- AlYSi₂ (P3̄m1, trigonal), (101̄1)-oriented surface, 6.7 Å thick layer: vdW-DF2 (remark: doubtful: it includes the strain energy of another functional's geometry) surface energy 1.04 J/m2
- Ni₂Co₂Ta₃Zr₅ (Cm, monoclinic): PBEsol density of states within about 0.4 eV of the Fermi level 1.038 states/eV per atom, energy of mixing from Ta4CoNi and Zr4CoNi in the Cmme structure 35.82 meV/atom
- IrPd2Zn5 (I4/mmm), neutral Pd-on-Ir antisite, 32-atom cell: HSE06 density of states within about 0.4 eV of the Fermi level 0.218 states/eV per atom
- VTaB₄ (P6/mmm, hexagonal), (112̄0)-oriented surface, 4.6 Å thick layer: PBEsol+DMFT largest lasting moment of a d shell in the paramagnet 0.159 μB, largest instantaneous moment of a d shell 1.801 μB, mass enhancement of the quasiparticles 1.102
- Ni₈Hf (I4/mmm, tetragonal), (100)-oriented surface, 7.6 Å thick layer: MS1 density of states within about 0.2 eV of the Fermi level 0.686 states/eV per atom, spin polarisation near the Fermi level -59.43 %, largest spin moment on one atom 0.994 μB
- rubidium tetrabromoaurate (P2₁/c, monoclinic), (001)-oriented surface, 13.1 Å thick layer: r2SCAN surface energy 0.09 J/m2
- KCs₂I₃, (112̄0)-cut slab, roughly 10 Å in thickness, a {110} face of the cubic parent, outermost cesium substituted with rubidium: r2SCAN ionization energy 5.54 eV
- WNb₄Si₃ (I4/mcm, tetragonal): PBEsol lowest optical phonon at the zone centre (negative if imaginary) 112.4 cm⁻¹
- Y3Sn3Ge (Cmcm): PET-MAD-S 1.6 (machine-learned potential) formation energy -0.75 eV/atom
- Sn₂Pt₂PdNi (Pm, monoclinic): r2SCAN (remark: doubtful: a label or description may not fit the structure that was computed) energy of mixing from PdPtSn and NiPtSn in the P21/m structure 30.42 meV/atom
- Ga₂SSeTe (Cc, monoclinic), selenium-site arsenic (AsSe), on 1 of 6 sublattice sites: PBEsol substitution energy 1.57 eV
- AgW₇ (Cmmm, orthorhombic), (010)-oriented surface, 8.9 Å thick layer: r²SCAN+SOC work function 4.75 eV
- Li2ZrF6 (P-31m): r2SCAN formation energy -3.69 eV/atom
- ordered LaTe₀.₂₅Se₀.₅S₁.₂₅ (P1, triclinic): PET-OMAD-S (machine-learned potential) volume 24.7 Å³/atom
- Ca2Nb3O8 (C2/m), Ta substituting for Nb (site 2 of 2), 1 in 6: PBEsol substitution energy -0.29 eV
- ordered Zn₀.₇₅Hg₀.₂₅Se (Cm, monoclinic): HSE06 mean electron effective mass 0.11 m_e
- CuHf₆As₂ (P31m, trigonal): HLE17 density of states within about 0.4 eV of the Fermi level 0.822 states/eV per atom
- ordered Cd₀.₅Hg₀.₅Te (P3m1, trigonal), (112̄0)-oriented surface, 11.5 Å thick layer: PBEsol electron affinity 4.18 eV
- SrMg2CrN4 (Pmn21), P substituting for N (site 1 of 3), 1 in 16: r²SCAN+rVV10 substitution energy 1.22 eV
- Ti₄Hf₃CN₆ (R3m, rhombohedral): TM density of states within about 0.4 eV of the Fermi level 0.355 states/eV per atom
- InSiTe₃ (P3̄1m, trigonal), indium-site lithium (LiIn), on 1 of 6 sublattice sites: TM (remark: doubtful: it includes the strain energy of another functional's geometry) substitution energy 0.22 eV
- InPd₄PtGe (P4/mmm, tetragonal), neutral palladium antisite on the germanium site (PdGe), vs. pure elements, 28 atoms/cell: PET-OMat-S (machine-learned potential) formation energy 3.01 eV
- Ga2BAs2Sb (Imm2), (100) surface, 3.9 Å film: LDA ionization energy 5.33 eV
- gallium(II) sulfide (C2/m, monoclinic): HSE06+D3(BJ) theoretical band gap 2.76 eV; vs measured: GaS (P63/mmc): band gap = 2.5 eV